First-principles data

We ran GGA-PBE on chalcopyrite InLiS₂ (space group I4̄2d, tetragonal) and found that its elastic stiffness constant C13 is 32.26 GPa, its elastic stiffness constant C33 is 55.45 GPa, its elastic stiffness constant C44 is 25.71 GPa, its Poisson's ratio (Voigt–Reuss–Hill average) is 0.302, its longitudinal wave speed c_L in a polycrystal is 4.244 km/s and its transverse elastic wave velocity in the polycrystal is 2.260 km/s.
Experimentally, ScAlO3 (perovskite, Pnma) has a longitudinal speed of sound of 10.08 km/s (isotropic aggregate) and a transverse speed of sound of 5.72 km/s (isotropic aggregate value). We ran PW91 on ScAlO3 (space group R3c) and found that its elastic stiffness constant C13 is 90.62 GPa, its elastic stiffness constant C33 is 250.5 GPa, its elastic stiffness constant C44 is 99.31 GPa, its Poisson's ratio (Voigt–Reuss–Hill average) is 0.262, its longitudinal wave speed c_L in a polycrystal is 8.912 km/s and its transverse elastic wave velocity in the polycrystal is 5.059 km/s.
We ran revPBE on ZnCuO₂ (space group P3m1, trigonal) and found that its elastic stiffness constant C13 is 94.97 GPa, its elastic stiffness constant C33 is 185.2 GPa, its elastic stiffness constant C44 is 18.64 GPa, its Poisson's ratio (Voigt–Reuss–Hill average) is 0.404, its longitudinal wave speed c_L in a polycrystal is 5.405 km/s and its transverse elastic wave velocity in the polycrystal is 2.170 km/s.
We ran PBE+D3(BJ) on NbS2 (space group P-3m1) and found that its elastic stiffness constant C13 is 12.54 GPa, its elastic stiffness constant C33 is 66.59 GPa, its elastic stiffness constant C44 is 24.54 GPa and its Poisson's ratio (Voigt–Reuss–Hill average) is 0.188.
We ran GGA-PBEsol on D022 TaPd₃ (space group I4/mmm, tetragonal) and found that its elastic stiffness constant C13 is 184.3 GPa, its elastic stiffness constant C33 is 348.2 GPa, its elastic stiffness constant C44 is 128.6 GPa, its Poisson's ratio (Voigt–Reuss–Hill average) is 0.317, its longitudinal wave speed c_L in a polycrystal is 5.181 km/s and its transverse elastic wave velocity in the polycrystal is 2.683 km/s.
We ran LDA on Al₃Ga₃PAs₅ (space group P3m1, trigonal) and found that its elastic stiffness constant C13 is 38.90 GPa, its elastic stiffness constant C33 is 153.8 GPa, its elastic stiffness constant C44 is 38.97 GPa, its Poisson's ratio (Voigt–Reuss–Hill average) is 0.260, its H_V (empirical estimate) is 6.705 GPa and its longitudinal wave speed c_L in a polycrystal is 5.575 km/s.
We ran GGA-PBEsol on ordered ScGa₀.₅Al₀.₅O₃ (space group P6̄m2, hexagonal) and found that its elastic stiffness constant C13 is 143.5 GPa, its elastic stiffness constant C33 is 294.0 GPa, its elastic stiffness constant C44 is 118.6 GPa, its Poisson's ratio (Voigt–Reuss–Hill average) is 0.296, its longitudinal wave speed c_L in a polycrystal is 8.605 km/s and its transverse elastic wave velocity in the polycrystal is 4.632 km/s.
When AuInSb₂ (space group R3m, rhombohedral) is calculated with GGA-PBE, the elastic stiffness constant C13 is 40.27 GPa, the elastic stiffness constant C33 is 52.84 GPa, the elastic stiffness constant C44 is 2.00 GPa, the Poisson's ratio (Voigt–Reuss–Hill average) is 0.462, the longitudinal wave speed c_L in a polycrystal is 2.683 km/s and the transverse elastic wave velocity in the polycrystal is 0.714 km/s.
When MgSrS₂ (space group P4/mmm, tetragonal) is calculated with AM05, the elastic stiffness constant C13 is 24.05 GPa, the elastic stiffness constant C33 is 129.1 GPa, the elastic stiffness constant C44 is 30.80 GPa, the Poisson's ratio (Voigt–Reuss–Hill average) is 0.233, the longitudinal wave speed c_L in a polycrystal is 5.858 km/s and the transverse elastic wave velocity in the polycrystal is 3.457 km/s.
When ZnSiN₂ (space group R3m, rhombohedral) is calculated with GGA-PBEsol, the elastic stiffness constant C13 is 95.80 GPa, the elastic stiffness constant C33 is 369.1 GPa, the elastic stiffness constant C44 is 77.07 GPa, the Poisson's ratio (Voigt–Reuss–Hill average) is 0.285, the longitudinal wave speed c_L in a polycrystal is 8.002 km/s and the transverse elastic wave velocity in the polycrystal is 4.388 km/s.
When WP (space group P6̄m2, hexagonal) is calculated with GGA-PBEsol, the elastic stiffness constant C13 is 183.2 GPa, the elastic stiffness constant C33 is 551.9 GPa, the elastic stiffness constant C44 is 184.3 GPa, the Poisson's ratio (Voigt–Reuss–Hill average) is 0.257, the longitudinal wave speed c_L in a polycrystal is 6.075 km/s and the transverse elastic wave velocity in the polycrystal is 3.477 km/s.
We ran LDA on Al₃AsP₂ (space group P3m1, trigonal) and found that its elastic stiffness constant C13 is 42.85 GPa, its elastic stiffness constant C33 is 165.3 GPa, its elastic stiffness constant C44 is 41.39 GPa, its Poisson's ratio (Voigt–Reuss–Hill average) is 0.263, its H_V (empirical estimate) is 7.106 GPa and its longitudinal wave speed c_L in a polycrystal is 7.099 km/s.
We ran GGA-PBEsol on BiKO₂ (space group R3̄m, rhombohedral) (lattice fixed to that of RbBiO₂) and found that its elastic stiffness constant C13 is 21.77 GPa, its elastic stiffness constant C33 is 91.66 GPa, its elastic stiffness constant C44 is 21.13 GPa, its Poisson's ratio (Voigt–Reuss–Hill average) is 0.254, its longitudinal wave speed c_L in a polycrystal is 3.912 km/s and its transverse elastic wave velocity in the polycrystal is 2.247 km/s.
When chalcopyrite SnMgAs₂ is calculated with WC, the elastic stiffness constant C13 is 42.50 GPa, the elastic stiffness constant C33 is 67.20 GPa, the elastic stiffness constant C44 is 29.54 GPa, the Poisson's ratio (Voigt–Reuss–Hill average) is 0.320, the longitudinal wave speed c_L in a polycrystal is 4.258 km/s and the transverse elastic wave velocity in the polycrystal is 2.192 km/s.
When NiZnSn2 (space group P-3m1) is calculated with LDA, the elastic stiffness constant C13 is 67.41 GPa, the elastic stiffness constant C33 is 183.0 GPa, the elastic stiffness constant C44 is 61.54 GPa, the Poisson's ratio (Voigt–Reuss–Hill average) is 0.306, the longitudinal wave speed c_L in a polycrystal is 4.492 km/s and the transverse elastic wave velocity in the polycrystal is 2.374 km/s.
We ran optB88-vdW on MoVTa (space group P3m1, trigonal) and found that its elastic stiffness constant C13 is 172.1 GPa, its elastic stiffness constant C33 is 265.4 GPa, its elastic stiffness constant C44 is 78.69 GPa, its Poisson's ratio (Voigt–Reuss–Hill average) is 0.362, its longitudinal wave speed c_L in a polycrystal is 5.055 km/s and its transverse elastic wave velocity in the polycrystal is 2.354 km/s.
We ran GGA-PBE on KTlCl2 (space group P-3m1) and found that its elastic stiffness constant C13 is 16.80 GPa, its elastic stiffness constant C33 is 41.37 GPa, its elastic stiffness constant C44 is 11.77 GPa, its Poisson's ratio (Voigt–Reuss–Hill average) is 0.335, its longitudinal wave speed c_L in a polycrystal is 2.856 km/s and its transverse elastic wave velocity in the polycrystal is 1.424 km/s.
We ran GGA-PBE on TaTiCN (space group P4/mmm, tetragonal) and found that its elastic stiffness constant C13 is 126.8 GPa, its elastic stiffness constant C33 is 655.8 GPa, its elastic stiffness constant C44 is 164.7 GPa, its Drude plasma energy ħω_p averaged over directions is 7.462 eV, its intraband plasma frequency ω_p (E ∥ ab) is 7.522 eV and its c-axis unscreened plasma energy is 7.340 eV.
We ran PBE+D3 on ordered Mg₀.₅Hg₀.₅S (space group R3m, rhombohedral) and found that its elastic stiffness constant C13 is 43.63 GPa, its elastic stiffness constant C33 is 85.99 GPa and its elastic stiffness constant C44 is 13.19 GPa.
We ran GGA-PBE on SnPbBi₂O₆ (space group R3̄, rhombohedral) and found that its elastic stiffness constant C13 is 24.10 GPa, its elastic stiffness constant C33 is 100.2 GPa, its elastic stiffness constant C44 is 30.73 GPa, its Poisson's ratio (Voigt–Reuss–Hill average) is 0.278, its longitudinal wave speed c_L in a polycrystal is 3.544 km/s and its transverse elastic wave velocity in the polycrystal is 1.966 km/s.
When ordered Na₀.₅Li₂.₅Bi (space group P3m1, trigonal) is calculated with GGA-PBEsol, the elastic stiffness constant C13 is 5.67 GPa, the elastic stiffness constant C33 is 53.04 GPa, the elastic stiffness constant C44 is 12.40 GPa, the Poisson's ratio (Voigt–Reuss–Hill average) is 0.202, the longitudinal wave speed c_L in a polycrystal is 3.331 km/s and the transverse elastic wave velocity in the polycrystal is 2.035 km/s.
We ran optB88-vdW on MoSeTe (space group P6̄m2, hexagonal) and found that its elastic stiffness constant C13 is 17.59 GPa, its elastic stiffness constant C33 is 60.79 GPa and its elastic stiffness constant C44 is 15.96 GPa.
When ZrGeO₄ (space group I4̄m2, tetragonal) is calculated with GGA-PBE, the elastic stiffness constant C13 is 121.3 GPa, the elastic stiffness constant C33 is 230.9 GPa, the elastic stiffness constant C44 is 37.53 GPa, the Poisson's ratio (Voigt–Reuss–Hill average) is 0.356, the longitudinal wave speed c_L in a polycrystal is 6.841 km/s and the transverse elastic wave velocity in the polycrystal is 3.231 km/s.
We ran GGA-PBEsol on ordered AlAs₀.₅Sb₀.₅ (space group P3m1, trigonal) and found that its elastic stiffness constant C13 is 31.08 GPa, its elastic stiffness constant C33 is 127.4 GPa, its elastic stiffness constant C44 is 25.60 GPa, its Poisson's ratio (Voigt–Reuss–Hill average) is 0.277, its H_V (empirical estimate) is 4.820 GPa and its longitudinal wave speed c_L in a polycrystal is 5.087 km/s.
When HfAl₂MgO₆ (space group P4/mmm, tetragonal) is calculated with GGA-PBE, the elastic stiffness constant C13 is 114.7 GPa, the elastic stiffness constant C33 is 349.9 GPa, the elastic stiffness constant C44 is 96.10 GPa, the Poisson's ratio (Voigt–Reuss–Hill average) is 0.259, the longitudinal wave speed c_L in a polycrystal is 7.644 km/s and the transverse elastic wave velocity in the polycrystal is 4.357 km/s.
We ran rev-vdW-DF2 on HfSSe (space group P3m1) and found that its elastic stiffness constant C13 is 8.61 GPa, its elastic stiffness constant C33 is 39.45 GPa, its elastic stiffness constant C44 is 11.54 GPa and its Poisson's ratio (Voigt–Reuss–Hill average) is 0.213.
We ran LDA on Sc₂CN (space group R3̄m, rhombohedral) and found that its elastic stiffness constant C13 is 122.9 GPa, its elastic stiffness constant C33 is 337.4 GPa, its elastic stiffness constant C44 is 132.4 GPa, its Poisson's ratio (Voigt–Reuss–Hill average) is 0.273, its longitudinal wave speed c_L in a polycrystal is 8.978 km/s and its transverse elastic wave velocity in the polycrystal is 5.017 km/s.
We ran GGA-PBEsol on InZnScO₄ (space group R3m, rhombohedral) and found that its elastic stiffness constant C13 is 95.64 GPa, its elastic stiffness constant C33 is 227.1 GPa, its elastic stiffness constant C44 is 51.48 GPa, its Poisson's ratio (Voigt–Reuss–Hill average) is 0.347, its longitudinal wave speed c_L in a polycrystal is 6.457 km/s and its transverse elastic wave velocity in the polycrystal is 3.127 km/s.
When scheelite-type YAsO₄ is calculated with GGA-PBEsol, the elastic stiffness constant C13 is 98.38 GPa, the elastic stiffness constant C33 is 225.0 GPa, the elastic stiffness constant C44 is 67.46 GPa, the Poisson's ratio (Voigt–Reuss–Hill average) is 0.298, the longitudinal wave speed c_L in a polycrystal is 6.828 km/s and the transverse elastic wave velocity in the polycrystal is 3.665 km/s.
When ScH₂F (space group P4/mmm, tetragonal) is calculated with GGA-PBE, the elastic stiffness constant C13 is 8.24 GPa, the elastic stiffness constant C33 is 257.9 GPa and the elastic stiffness constant C44 is 13.81 GPa.
We ran LDA on PbMgSSe (space group R3m, rhombohedral) and found that its elastic stiffness constant C13 is 48.99 GPa, its elastic stiffness constant C33 is 108.5 GPa, its elastic stiffness constant C44 is 46.86 GPa, its Poisson's ratio (Voigt–Reuss–Hill average) is 0.273, its longitudinal wave speed c_L in a polycrystal is 4.260 km/s and its transverse elastic wave velocity in the polycrystal is 2.379 km/s.
When ordered TiPtGe₀.₅Si₀.₅ (space group P4̄m2, tetragonal) is calculated with GGA-PBEsol, the elastic stiffness constant C13 is 143.6 GPa, the elastic stiffness constant C33 is 235.0 GPa, the elastic stiffness constant C44 is 90.97 GPa, the Poisson's ratio (Voigt–Reuss–Hill average) is 0.325, the longitudinal wave speed c_L in a polycrystal is 5.272 km/s and the transverse elastic wave velocity in the polycrystal is 2.686 km/s.